Simulation summary

- Heusler MnFe2Si, beryllium substitutional on iron, dopant: Be, 12.5%: DFT (PBEsol) unit cell dimension a 5.509 Å, doped-site bond distance d_avg, averaged over the 8 nearest neighbours 2.369 Å, relative change in volume per atom -0.687 %
- Sr3Ca3As4P2 [P-62m], neutral Sr vacancy, 36-atom cell: DFT (r2SCAN) (remark: doubtful: the moment doesn't fit the electron count, so bands are partly filled on this k-mesh) total spin moment per cell 0.517 μ_B, maximum local spin moment 0.108 μ_B
- cubic TaCoCuAl(110) surface [#216], d_slab = 10.5 Å: hybrid DFT (HSE06) WF 4.6 eV
- IrPt2PdSi4 [Pm], Ge substituting for Si (site 4 of 4), 12.5% Ge: DFT (r2SCAN) unit cell dimension a 5.551 Å, b 3.567 Å, lattice constant c 6.041 Å, doped-site bond distance d_avg, averaged over the 8 nearest neighbours 2.625 Å, relative change in volume per atom 1.160 %
- tetragonal RuPt3 [#123]: hybrid DFT (HSE06) (remark: doubtful: it includes the strain energy of another functional's geometry) heat of formation 0.0 eV/atom
- trigonal Ti6CoSe2 [#157], neutral titanium-site vacancy (11-fold site), 27-atom supercell, referenced to the pure elements: DFT (PBEsol) defect formation enthalpy ΔHf 1.9 eV
- monoclinic InGaAl2P2SbAs [#8]: r²SCAN+rVV10 calculated energy band gap 0.3 eV
- hexagonal CaLaPt4Sn2 [#187], antimony substitutional on tin, site fraction 1/8: DFT (r2SCAN) unit cell dimension a 4.573 Å, lattice constant c 9.402 Å, doped-site bond distance d_avg, averaged over the 6 nearest neighbours 2.762 Å, relative change in volume per atom 0.088 %
- W6Mo3Cr3C2N10 [Cm]: hybrid DFT (HSE06) average DOS within approximately ±0.4 eV of the Fermi level 0.346 states/eV per atom
- triclinic Zn4Ge4SiAs7 [#1], two solute atoms near each other: hybrid DFT (HSE06) calculated widest gap in the density of states around EF 0.719 eV, calculated HOMO-LUMO energy gap ΔEHL 0.000 eV
- tetragonal BaAg2Al2 [#129]: vdW-DF-C09 average DOS within approximately ±0.4 eV of the Fermi level 0.615 states/eV per atom
- orthorhombic V2TiMoO8 [#35]: hybrid DFT (HSE06) (remark: doubtful) calculated energy band gap 0.5 eV
- LaScNiP2 [P63mc]: HISS+SOC (remark: doubtful: the gap is so narrow that the bands may be crossed or inverted) calculated energy band gap 0.1 eV
- cubic Ba3Co4Ge4 [#217], neutral interstitial cobalt, 33-atom supercell, referenced to the pure elements: SOGGA (remark: doubtful: it includes the strain energy of another functional's geometry) defect formation enthalpy ΔHf 2.1 eV
- monoclinic In3P2As(100) surface [#5], d_slab = 18.9 Å: DFT (r2SCAN) ionization potential 5.3 eV
- tetragonal La2BiTe(110) surface [#141], d_slab = 9.2 Å: DFT (r2SCAN) E_surf 0.9 J/m2
- monoclinic YSc2N3(100) surface [#11], d_slab = 16.9 Å: hybrid DFT (HSE06) calculated energy band gap 0.9 eV
- Ag7Al3 [Pmm2], (110) surface, 4.7 Å film: DFT (r2SCAN) calculated energy band gap 0.0 eV
- fergusonite YNbO4 [C2/c], La substituting for Y, 1 in 8: DFT (PBEsol) calculated widest gap in the density of states around EF 3.572 eV, calculated HOMO-LUMO energy gap ΔEHL 3.572 eV [observed: undoped YNbO4 (C2/c): band gap 4.1 eV]
- tetragonal La4PdZn [#124]: DFT (PBEsol) unit cell dimension a 7.393 Å, lattice constant c 6.047 Å, density ρ 7.309 g/cm^3, mean nearest-neighbour distance 3.076 Å, minimum distance between any two atoms 3.024 Å
- V2Cr2GaSe8 [Imm2], (110) surface, 10.1 Å film: hybrid DFT (HSE06) calculated energy band gap 1.3 eV
- Zn12In [C2/m], neutral In-on-Zn antisite (site 3 of 3), 26-atom cell: DFT (PBEsol) average DOS within approximately ±0.4 eV of the Fermi level 0.302 states/eV per atom
- cubic KCuF3, neutral copper-site vacancy, 40-atom supercell, referenced to the pure elements: MS-PBEl (remark: doubtful: it includes the strain energy of another functional's geometry) defect formation enthalpy ΔHf 1.3 eV
- orthorhombic Hf5Ti5Ge6 [#38]: TASK average DOS within approximately ±0.4 eV of the Fermi level 0.498 states/eV per atom